compound & system & theory & remark & adsorption energy (negative if bound) [eV] \\
\hline
acetic acid adsorbed on Si(111), with one H on each top Si atom & adsorbed as the whole molecule, 0.87 per square nanometre & RPA@PBEsol//r2SCAN+rVV10 & not checked against measurements; at best metastable, as a reacted form is lower in r2SCAN+rVV10 & -0.16 \\
HNEtMe adsorbed on hydroxylated monoclinic HfO2(-111), with 2.3 terminal OH and 2.3 bridging OH per nm² & coverage 0.76 per nm², intact & r2SCAN+rVV10 & not checked against measurements & -1.54 \\